BiMg$_{2}$MnO$_{6}$ (bismuth magnesium manganese oxide) in #146 by r2SCAN+U → magnitude of the Mn spin magnetic moment with spin-orbit coupling 2.59 μ_B, magnitude of the O spin magnetic moment with spin-orbit coupling 0.13 μ_B, total spin mag. moment incl. SO coupling 2.00 μB per formula unit
intermetallic Zr$_{12}$RhIn$_{3}$ in #123 by r²SCAN → In 5p electron count per atom (filled states) 2.5, centre of gravity of the occupied In 5p states with respect to the Fermi energy -2.29 eV